Computed values

Crystal & Symmetry & Theory & Result \\
\hline
Fe$_{7}$Zn & I4/mmm, No. 139 & r2SCAN & plasma frequency 4.90 eV; Fermi velocity v$_{F}$ (rms) 4.17 ×10⁵ m/s; resistivity–mean free path product (ρλ) 11.2 ×10⁻¹⁶ Ω m²; min. plasma freq. 4.84 eV; Drude plasma energy (maximum over directions) 4.92 eV; best-axis ρλ 10.8 ×10⁻¹⁶ Ω m² \\
CaCoGa$_{4}$ & Pmma, No. 51 & r2SCAN & Co 3d orbital occupancy per atom 8.0; normalized first moment of the occupied Co 3d projected density of states about E$_{F}$ -1.60 eV; Ga 4s orbital occupancy per atom 1.1; normalized first moment of the occupied Ga 4s projected density of states about E$_{F}$ -6.24 eV; Ga 4p orbital occupancy per atom 2.3; normalized first moment of the occupied Ga 4p projected density of states about E$_{F}$ -3.38 eV \\
YFeNi4 & Cmmm & r2SCAN & atomic volume 13.6 Å³/atom \\
BaAu$_{3}$Ge & P4/nmm, No. 129 & r2SCAN & shear elastic modulus 22.5 GPa; modulus of elasticity in tension 61.2 GPa; Poisson ratio (ν) 0.36; mass density 11.3 g/cm³; B 71.9 GPa; Ranganathan–Ostoja-Starzewski anisotropy index 1.4 \\
C14 SmOs$_{2}$ & - & r2SCAN & shear elastic modulus 43.1 GPa; modulus of elasticity in tension 121 GPa; Poisson ratio (ν) 0.41; mass density 16 g/cm³; B 215 GPa; Ranganathan–Ostoja-Starzewski anisotropy index 0.45 \\
C15H18O4S & P-1 & r²SCAN+rVV10 & S 3p orbital occupancy per atom 2.8; centre of gravity of the occupied S 3p states with respect to the top of the valence band -4.83 eV \\
Y$_{2}$VNi$_{9}$ & P4/mmm, No. 123 & r2SCAN & yttrium electric field gradient (V$_{zz}$) -0.86 ×10²¹ V/m²; asymmetry parameter of the electric field gradient at Y 0.00; vanadium electric field gradient (V$_{zz}$) -1.30 ×10²¹ V/m²; asymmetry parameter of the electric field gradient at V 0.00; abs(C$_{Q}$) for V 1.64 MHz; highest NQR transition frequency for V 0.350 MHz \\
CuInCl4 & I-4 & r²SCAN+rVV10 & centre of gravity of the occupied Cl 3p states with respect to the top of the valence band -3.85 eV \\
Sn$_{3}$W(PO$_{4}$)$_{6}$ & R3, No. 146 & r2SCAN & formation energy relative to the convex hull 5 meV per atom; energy of cohesion 5.37 eV/atom; mass density 3.93 g/cm³; ΔE$_{f}$ with SOC -2.238 eV/atom \\
Sc$_{2}$WH$_{6}$ & Fm-3m, No. 225 & HSE06 & calculated electronic band gap 1.52 eV \\
Ti3Ni2Cu3 & P-62m & r2SCAN & E$_{form}$ -0.21 eV/atom \\
ScZrCu$_{2}$ & Pm, No. 6 & r2SCAN & E$_{form}$ -0.19 eV/atom \\
CaAu$_{2}$Ga$_{2}$ & P4/nmm, No. 129 & r2SCAN & calculated electronic band gap E$_{g}$ with SOC included 0.00 eV \\
Fe$_{5}$Pd$_{7}$ & C2/m, No. 12 & r2SCAN & atomic volume 14.0 Å³/atom \\
La$_{3}$Zn$_{4}$Ge$_{4}$ & Immm, No. 71 & r2SCAN & real permittivity ε′ at 633 nm 7.5; imaginary dielectric function ε$_{2}$(633 nm) 20 \\
PBr$_{5}$ & Pbcm, No. 57 & r²SCAN+rVV10 & Bader volume averaged over P sites 13.3 Å^3; Bader volume averaged over Br sites 36.3 Å^3 \\
Sc$_{2}$PtAu$_{6}$ & C2/m, No. 12 & r2SCAN & shortest Sc–Pt distance 2.77 Å; nearest-neighbour Au–Au distance 2.78 Å \\
Sr2Rh4SnBi3 & P-4m2 & r2SCAN & total spin magnetic moment with spin-orbit coupling 0.64 μB per formula unit \\
LaPd$_{5}$ & Cmmm, No. 65 & r2SCAN & DOS at E$_{F}$ 0.38 per eV per atom \\
Ti6AuAl5 & P2/m & r2SCAN & atomic volume 16.2 Å³/atom \\
YRh$_{2}$Al$_{5}$ & Immm, No. 71 & r2SCAN & average Bader charge of Y 1.73 e; average Bader charge of Rh -4.16 e; average Bader charge of Al 1.32 e \\
Ca$_{3}$Ni$_{4}$Si$_{4}$ & Immm, No. 71 & r2SCAN & elastic stiffness constant C$_{11}$ 183 GPa; elastic stiffness constant C$_{12}$ 47.9 GPa; elastic stiffness constant C$_{13}$ 84.1 GPa; elastic stiffness constant C$_{22}$ 140 GPa; elastic stiffness constant C$_{23}$ 64.0 GPa; elastic stiffness constant C$_{33}$ 184 GPa \\
Rb$_{2}$Li$_{2}$SrF$_{7}$ & C2/m, No. 12 & r2SCAN & shortest Li–F distance 1.87 Å; shortest Sr–F distance 2.46 Å; shortest Rb–F distance 2.81 Å \\
Pb$_{2}$CdRuO$_{6}$ & P2$_{1}$/c, No. 14 & r2SCAN & calculated electronic band gap E$_{g}$ with SOC included 0.00 eV \\